formula, symmetry, system, theory, remark, result
amorphous In-Ga oxide (In:Ga = 1:5), -, "H atom (neighbours Ga at 1.77 Å (which has 3 O), In at 1.86 Å (5 O); nearest O at 2.51 and 2.54 Å) at an O vacancy holding one H (charge -1; as H on metal; the missing O was bonded to 1 In and 2 Ga; nearest metals Ga at 1.3 Å, Ga at 2.0 Å, In at 2.2 Å, Ga at 3.5 Å and Ga at 3.6 Å)", LAK on r2SCAN geometries, "such values missed their lab check, which had only other elements; a learned potential made the glass; metals trap two of the electrons, and in HSE06 such forms are almost never as stable as charge +1", C_Q(²H) 0.056 MHz; η (EFG) 0.39
Co, Fm-3m, "adsorbed atomic H on the (111) surface, unreconstructed, with the B step (close-packed, with a triangular microfacet), on the vicinal (332) surface with terraces 11.3 Å wide, one H per 7.3 Å of step, with H at the step, in an fcc hollow, bonded to 2 Co of the step's edge and 1 Co of the terrace", GGA-PBEsol, not checked against measurements, relative energy ΔE with respect to the most favorable terrace site -0.04 eV
SnF4 (001), -, "reaction Sn* + 4 F* + Zn(C2H5)2(g) → Sn vacancy + SnF3(C2H5)(g) + ZnF(C2H5)(g) at a top Sn atom (originally bonded to 6 F), A = 1.65 nm² per surface cell", r2SCAN+rVV10, this method missed its lab check on which materials etch, overall ΔE per removed atom 3.55 eV
the gas-phase ligand exchange ZrH2Cl2 + BH3 → ZrH3Cl + BH2Cl, -, -, CCSD(T)//ωB97X-D3(BJ), not checked against measurements, ΔH_rxn at 298 K 126.1 kJ mol⁻¹